Relaxed structures from a DFT study of the reaction In(CH3)2* → InCH3* + CH3* (decomposition of an adsorbed fragment; the group's CH3 moves to a surface In atom that is three or more bonds from its site, and its In atom bonds to a surface In atom that is bonded to its site) at two bonded surface atoms (In-CH3 and As-In(CH3)2) on otherwise clean InAs(110)

They can include metastable forms and reference structures, such as a clean host or a free molecule. Learned potentials proposed many of the starting structures, and made any amorphous part.

A slab (As30C3H21In31), relaxed in r2SCAN+rVV10 with the first 24 atoms held:
85
Lattice="12.9031 0 0 0 12.1652 0 0 0 27.5" pbc="T T F"
H 0 1.01 6
H 4.301 1.01 6
H 8.602 1.01 6
H 0 7.093 6
H 4.301 7.093 6
H 8.602 7.093 6
H 2.151 3.679 6.18
H 6.452 3.679 6.18
H 10.753 3.679 6.18
H 2.151 9.761 6.18
H 6.452 9.761 6.18
H 10.753 9.761 6.18
In 0 0 7.429
In 4.301 0 7.429
In 8.602 0 7.429
As 2.151 4.562 7.429
As 6.452 4.562 7.429
As 10.753 4.562 7.429
In 0 6.083 7.429
In 4.301 6.083 7.429
In 8.602 6.083 7.429
As 2.151 10.645 7.429
As 6.452 10.645 7.429
As 10.753 10.645 7.429
In 2.15 2.937 9.515
In 6.451 2.95 9.537
In 10.753 2.951 9.539
In 2.16 9.033 9.541
In 6.446 9.029 9.532
In 10.747 9.034 9.535
As 4.302 1.421 9.608
As 8.603 1.427 9.605
As 12.901 1.42 9.609
As -0.001 7.519 9.602
As 4.302 7.501 9.614
As 8.6 7.508 9.607
As 6.453 4.439 11.721
As 10.749 4.439 11.73
As 2.154 4.479 11.657
In 8.598 5.976 11.729
In 12.888 5.985 11.719
As 2.152 10.496 11.748
As 6.46 10.505 11.725
As 10.746 10.506 11.733
In 0 12.028 11.714
In 4.306 12.03 11.712
In 8.6 12.051 11.717
In 4.323 5.989 11.756
As 0.005 1.444 13.837
As 4.318 1.432 13.843
As 8.562 1.448 13.846
In 2.177 2.958 13.797
In 10.732 2.939 13.935
As 4.313 7.44 13.929
As 0.015 7.52 13.88
As 8.588 7.504 13.886
In 6.411 9.027 13.949
In 6.423 3.031 13.977
In 2.214 9.022 13.987
In 10.743 9.029 13.959
In 12.768 5.534 15.549
In 8.594 11.638 15.534
In 12.884 11.634 15.535
In 8.564 5.524 15.583
In 4.314 11.637 15.563
As 2.216 4.468 15.986
In 4.514 5.988 16.151
As 6.459 4.215 16.315
As 10.702 4.199 16.291
As 6.457 10.34 16.266
As 10.743 10.346 16.264
As 2.142 10.379 16.279
H 4.759 1.685 17.307
H 12.279 1.701 17.307
In 2.07 2.297 17.434
H 3.27 7.781 17.805
C 4.197 7.218 17.913
H 5.027 7.916 18.024
C 3.998 1.54 18.077
C 0.139 1.557 18.074
H 0.199 0.511 18.377
H 3.935 0.494 18.378
H 4.139 6.58 18.796
H 4.322 2.124 18.943
H 12.729 2.147 18.94

A slab (As30C3H21In31), relaxed in r2SCAN+rVV10 with the first 24 atoms held:
85
Lattice="12.9031 0 0 0 12.1652 0 0 0 27.5" pbc="T T F"
H 0 1.01 6
H 4.301 1.01 6
H 8.602 1.01 6
H 0 7.093 6
H 4.301 7.093 6
H 8.602 7.093 6
H 2.151 3.679 6.18
H 6.452 3.679 6.18
H 10.753 3.679 6.18
H 2.151 9.761 6.18
H 6.452 9.761 6.18
H 10.753 9.761 6.18
In 0 0 7.429
In 4.301 0 7.429
In 8.602 0 7.429
As 2.151 4.562 7.429
As 6.452 4.562 7.429
As 10.753 4.562 7.429
In 0 6.083 7.429
In 4.301 6.083 7.429
In 8.602 6.083 7.429
As 2.151 10.645 7.429
As 6.452 10.645 7.429
As 10.753 10.645 7.429
In 2.15 2.929 9.513
In 6.452 2.949 9.519
In 10.745 2.946 9.533
In 2.172 9.025 9.526
In 6.462 9.03 9.538
In 10.725 9.034 9.532
As 4.309 1.42 9.61
As 8.595 1.423 9.609
As 12.896 1.413 9.628
As 4.312 7.498 9.62
As 8.599 7.489 9.63
As 12.899 7.535 9.58
As 2.147 4.46 11.662
As 6.462 4.455 11.677
As 10.735 4.466 11.697
In 12.892 5.981 11.672
As 2.185 10.517 11.71
As 10.72 10.518 11.725
In 0.004 11.994 11.724
In 4.34 12.039 11.722
In 8.577 12.055 11.729
In 4.313 5.971 11.757
In 8.588 6.022 11.821
As 6.462 10.47 11.761
As 12.875 7.677 13.71
In 2.179 2.944 13.814
As 4.326 1.424 13.876
As 8.575 1.45 13.88
As 12.899 1.416 13.895
In 6.438 3.025 13.884
In 10.73 2.97 13.874
As 4.311 7.4 13.946
In 2.252 9.02 13.908
In 10.569 9.001 13.914
In 6.499 8.923 13.965
As 8.584 7.306 14.096
In 0.009 5.74 15.357
In 12.891 11.495 15.505
In 4.312 11.581 15.537
In 8.581 11.607 15.539
As 6.567 4.543 16.011
As 2.088 4.341 16.065
As 10.912 4.288 16.181
In 4.343 5.955 16.188
As 2.164 10.285 16.242
As 10.715 10.293 16.249
As 6.453 10.303 16.266
In 0.047 2.75 16.846
In 8.694 6.347 16.828
H 5.368 2.629 17.263
H 7.136 2.477 17.409
C 6.297 3.173 17.429
C 4.023 7.112 17.996
H 3.006 7.503 18.002
H 4.728 7.943 18.015
H 1.249 0.639 18.147
H 12.379 0.465 18.307
C 0.31 1.167 18.308
H 6.262 3.664 18.4
H 4.179 6.478 18.87
H 0.342 1.67 19.276

A slab (As30C3H21In31), relaxed in r2SCAN+rVV10 with the first 24 atoms held:
85
Lattice="12.9031 0 0 0 12.1652 0 0 0 27.5" pbc="T T F"
H 0 1.01 6
H 4.301 1.01 6
H 8.602 1.01 6
H 0 7.093 6
H 4.301 7.093 6
H 8.602 7.093 6
H 2.151 3.679 6.18
H 6.452 3.679 6.18
H 10.753 3.679 6.18
H 2.151 9.761 6.18
H 6.452 9.761 6.18
H 10.753 9.761 6.18
In 0 0 7.429
In 4.301 0 7.429
In 8.602 0 7.429
As 2.151 4.562 7.429
As 6.452 4.562 7.429
As 10.753 4.562 7.429
In 0 6.083 7.429
In 4.301 6.083 7.429
In 8.602 6.083 7.429
As 2.151 10.645 7.429
As 6.452 10.645 7.429
As 10.753 10.645 7.429
In 2.15 2.929 9.513
In 6.452 2.948 9.518
In 10.745 2.946 9.533
In 2.172 9.025 9.526
In 6.461 9.031 9.538
In 10.726 9.034 9.532
As 4.309 1.42 9.61
As 8.595 1.423 9.609
As 12.896 1.413 9.628
As 4.312 7.498 9.62
As 8.599 7.489 9.63
As 12.899 7.535 9.58
As 2.147 4.461 11.662
As 6.461 4.456 11.674
As 10.734 4.466 11.697
In 12.892 5.981 11.672
As 2.186 10.515 11.711
As 10.722 10.518 11.725
In 0.005 11.995 11.725
In 4.339 12.039 11.721
In 8.578 12.054 11.729
In 4.312 5.972 11.759
In 8.588 6.022 11.82
As 6.462 10.47 11.761
As 12.875 7.678 13.709
In 2.183 2.948 13.816
As 4.327 1.425 13.875
As 8.575 1.447 13.88
As 12.9 1.42 13.896
In 6.44 3.023 13.877
In 10.729 2.971 13.873
In 2.253 9.019 13.91
In 10.568 9 13.914
As 4.311 7.398 13.951
In 6.498 8.922 13.965
As 8.584 7.305 14.095
In 0.014 5.742 15.357
In 12.885 11.498 15.502
In 4.312 11.583 15.536
In 8.577 11.604 15.539
As 6.571 4.535 16.006
As 2.095 4.347 16.066
As 10.917 4.289 16.179
In 4.353 5.956 16.198
As 2.16 10.292 16.239
As 10.712 10.292 16.248
As 6.449 10.298 16.268
In 0.051 2.752 16.844
In 8.693 6.343 16.826
H 5.338 2.661 17.285
H 7.102 2.423 17.351
C 6.299 3.158 17.417
H 3.931 8.16 17.758
C 4.094 7.115 18.018
H 1.266 0.654 18.15
H 12.398 0.458 18.301
C 0.32 1.17 18.306
H 6.33 3.635 18.396
H 3.237 6.743 18.577
H 4.994 7.031 18.628
H 0.341 1.675 19.274

A slab (As30C3H21In31), relaxed in r2SCAN+rVV10 with the first 24 atoms held:
85
Lattice="12.9031 0 0 0 12.1652 0 0 0 27.5" pbc="T T F"
H 0 1.01 6
H 4.301 1.01 6
H 8.602 1.01 6
H 0 7.093 6
H 4.301 7.093 6
H 8.602 7.093 6
H 2.151 3.679 6.18
H 6.452 3.679 6.18
H 10.753 3.679 6.18
H 2.151 9.761 6.18
H 6.452 9.761 6.18
H 10.753 9.761 6.18
In 0 0 7.429
In 4.301 0 7.429
In 8.602 0 7.429
As 2.151 4.562 7.429
As 6.452 4.562 7.429
As 10.753 4.562 7.429
In 0 6.083 7.429
In 4.301 6.083 7.429
In 8.602 6.083 7.429
As 2.151 10.645 7.429
As 6.452 10.645 7.429
As 10.753 10.645 7.429
In 2.147 2.93 9.514
In 6.454 2.927 9.505
In 10.749 2.957 9.534
In 2.14 9.028 9.53
In 6.454 9.03 9.531
In 10.76 9.038 9.542
As 4.301 1.405 9.633
As 8.614 1.419 9.607
As 12.887 1.425 9.603
As 4.298 7.521 9.592
As 8.609 7.512 9.616
As 12.898 7.498 9.624
As 2.143 4.472 11.646
As 6.448 4.478 11.632
As 10.753 4.438 11.724
In 4.292 5.989 11.712
In 8.617 5.979 11.745
As 2.108 10.524 11.715
As 6.494 10.512 11.726
In 4.304 11.99 11.738
In 8.634 12.053 11.728
In 12.869 12.054 11.718
In 12.885 5.986 11.775
As 10.752 10.463 11.777
As 0.026 1.465 13.844
As 8.609 1.479 13.845
In 2.162 3.03 13.835
In 6.433 2.984 13.787
As 4.265 7.611 13.752
As 4.291 1.428 13.909
In 2.06 9.031 13.92
In 6.466 9.018 13.935
In 10.789 2.997 13.955
As 0.019 7.349 14.008
As 8.594 7.412 13.973
In 10.799 8.934 14.003
In 4.296 11.519 15.54
In 8.606 11.642 15.502
In 12.885 11.65 15.526
In 8.722 5.418 15.708
As 6.245 4.481 15.962
In 4.225 6.264 15.963
As 2.303 4.398 16.059
In 12.788 5.852 16.261
As 2.104 10.328 16.251
As 6.488 10.319 16.251
As 10.744 10.358 16.255
As 10.816 4.079 16.364
In 4.294 2.845 16.837
C 4.345 7.329 17.854
H 1.225 7.54 17.939
H 3.654 8.172 17.852
C 0.216 7.131 17.981
H 5.361 7.701 17.991
H 12.398 7.949 17.954
H 5.37 0.679 18.16
H 3.582 0.593 18.271
C 4.452 1.249 18.3
H 4.089 6.652 18.67
H 0.088 6.555 18.897
H 4.486 1.744 19.273
